DFT results

SnBiSbTe₄, 2D form by BLYP -> E_vac − E_VBM 4.78 eV
ScMoO₂ (112̄0) (R3̄m), slab thickness = 9.1 Å by r2SCAN+rVV10 (remark: doubtful: a missing or small moment may come from starting with too little spin, or none) -> calculated E_g 0.00 eV
Mg₅Au₃ (100) (I4/mcm), slab thickness = 10.6 Å by GGA-PBEsol -> electron work function 3.98 eV
Ti₂FePt₂CuAl₂ (P4̄m2) by GGA-PBEsol -> near-Fermi-level density of states (DOS, window half-width ≈ 0.4 eV) 0.527 states/eV per atom, spin polarization near E_F 20.43 %, largest on-site spin moment 1.526 Bohr magnetons
Mo₃VSe₈ (Imm2) by LDA -> near-Fermi-level density of states (DOS, window half-width ≈ 0.4 eV) 0.382 states/eV per atom
Y₂Pd₅Cu₅ (Pmmm), Ni incorporated on the Pd sublattice (NiPd) (next to 4 Cu, 5 Pd and 3 Y), 1 out of 10 by HSE -> ΔE_sub 0.97 eV
VNb₄O₁₂ (P1), Hf incorporated on the Nb sublattice (Hf_Nb) (site 2 of 4), 1 out of 8 by GGA-PBEsol -> net spin magnetization integrated over the cell 1 Bohr magnetons, largest on-site spin moment 0.521 Bohr magnetons
HfZr₂Ga₂ (100) (P4/mbm), slab thickness = 3.6 Å by r²SCAN -> electron work function 3.80 eV
RuPt₂ (001) (I4/mmm), slab thickness = 17.5 Å by r²SCAN -> electron work function 5.48 eV
PbClBr (Pnma) by HSE -> lattice parameter a 7.896 Å, b-axis length 4.619 Å, c lattice constant 9.505 Å, density ρ 6.181 g/cm3, mean nearest-neighbor separation 2.910 Å, minimum interatomic distance 2.890 Å
NbRh₂Al₃ (110) (P4/mmm), slab thickness = 10.4 Å by GGA-PBEsol -> surface energy per unit area 2.11 J/m²
MgCd₄Se₅ (100) (I4̄), slab thickness = 14.4 Å by r2SCAN+D3(BJ) -> E_vac − E_VBM 5.79 eV
MgIr₃ (I4/mmm) by r²SCAN -> lattice parameter a 3.860 Å, c lattice constant 7.728 Å
Cd₃Hg₂S₄Te (Imm2) by PET-OMat-S (machine-learned potential) -> heat of formation -0.40 eV per atom
RbGaF₃ (P1̄) by WC -> calculated E_g 4.94 eV
Hf₂Zr₂Al₃ (Cmmm), neutral Al-on-Hf antisite defect (AlHf), cell size N_atoms = 28 by LDA -> near-Fermi-level density of states (DOS, window half-width ≈ 0.4 eV) 0.630 states/eV per atom
Cd3HgS4 (P-43m), Al substituting for Hg, 1 in 4 by LDA (remark: doubtful) -> ΔE_sub -1.11 eV
Hf2Se3Te (P3m1), neutral Hf vacancy (site 3 of 4), 36-atom cell, from the pure elements by vdW-DF-C09 (remark: doubtful: it includes the strain energy of another functional's geometry) -> formation energy 4.58 eV
NbMoCuAl₃ (P6₃mc) by PET-OMat-S (machine-learned potential) -> heat of formation -0.28 eV per atom
YRh₄Ge₂ (001) (P4₂/mnm), slab thickness = 7.7 Å by HISS -> near-Fermi-level density of states (DOS, window half-width ≈ 0.2 eV) 0.584 states/eV per atom
Zr₅Se₄ (110) (I4/m), slab thickness = 21.9 Å by r²SCAN -> near-Fermi-level density of states (DOS, window half-width ≈ 0.2 eV) 0.554 states/eV per atom
RuIr (Pmma) by PBEsol+DMFT -> largest long-lived d-shell local moment in the paramagnetic state 0.099 Bohr magnetons, largest instantaneous d-shell moment m_inst 1.578 Bohr magnetons, mass enhancement m*/m 1.108
Zr₃TiO₈ (Fmm2), Hf incorporated on the Zr sublattice (HfZr) (4-fold site), 1 out of 6 by r²SCAN -> lattice parameter a 7.103 Å, b-axis length 7.143 Å, c lattice constant 10.45 Å, average distance from the dopant site to its 4 nearest neighbors 2.033 Å, ΔV_atom/V_atom -0.459 %
TaNb₅C₆ (P3̄m1), S incorporated on the C sublattice (SC) (site 3 of 3), 1 out of 24 by HISS -> near-Fermi-level density of states (DOS, window half-width ≈ 0.4 eV) 0.241 states/eV per atom
La₃CdO₄ (Pm3̄m) by r2SCAN-L -> near-Fermi-level density of states (DOS, window half-width ≈ 0.4 eV) 0.385 states/eV per atom
HgGaTeI (P3m1), 2D form, 1L nanosheet by optB88-vdW -> hole conductivity effective mass (directional harmonic mean) 3.236 mₑ
YZn₂Ge₂ (001) (Cmcm), slab thickness = 7.9 Å by mBEEF (remark: doubtful: it includes the strain energy of another functional's geometry) -> surface energy per unit area 0.99 J/m²
TiFe4Zn (F-43m), neutral Fe-on-Zn antisite, 24-atom cell, from the pure elements by GGA-PBEsol (remark: doubtful) -> formation energy 0.30 eV
IrAl₆Si₂ (101̄0) (P6̄2m), slab thickness = 11.5 Å by GGA-PBEsol -> near-Fermi-level density of states (DOS, window half-width ≈ 0.2 eV) 0.304 states/eV per atom
In₅GaP₂Sb₄ (P1), Sn incorporated on the In sublattice (SnIn) (site 3 of 5), 1 out of 10 by HSE03 -> near-Fermi-level density of states (DOS, window half-width ≈ 0.4 eV) 0.153 states/eV per atom
CsZnTlF₄ (Fmm2) by GGA-PBEsol -> hole conductivity effective mass (directional harmonic mean) 1.640 mₑ
InAlO₂ (R3̄m) by AM05 -> calculated highest occupied to lowest unoccupied eigenvalue gap 0.000 eV